Computed values

| formula | case | theory | Born effective charge Z* of Si (average) [e] | Born effective charge Z* of Zr (average) [e] | Born effective charge Z* of Ti (average) [e] | Born effective charge Z* of O (average) [e] |
|---|---|---|---|---|---|---|
| P21/c ZrO2 with 3.12% of the cations replaced by Si and 3.12% by Ti | fully relaxed, single Zr30SiTiO64 SQS | r2SCAN+rVV10 | 3.90 | 5.30 | 5.20 | -2.63 |